## Ca-In-Al compound CaIn5Al (P4/mmm, #123)
r2SCAN meta-GGA results
heat of formation: -0.20 eV atom⁻¹

## La-Zn-In compound La8Zn2In (C2/m, #12)
r2SCAN meta-GGA results
average Bader charge of La: 0.61 e
average Bader charge of Zn: -1.59 e
average Bader charge of In: -1.72 e

## Sr2MgAg3Ga4 (P-4m2)
r2SCAN meta-GGA results
unscreened Drude ħω_p: 5.49 eV
smallest principal value of unscreened ħω_p: 4.44 eV
lowest plasmon energy: 11.66 eV
−ε1/ε2 at 633 nm: 1.4
solar absorptance of an opaque sample: 27 %
luminous transmittance of a 10 nm thick film: 43 %

## La-Al-Sn compound La3Al2Sn3 (Cmcm, #63)
r2SCAN meta-GGA results
mean atomic volume: 27.6 Å³/atom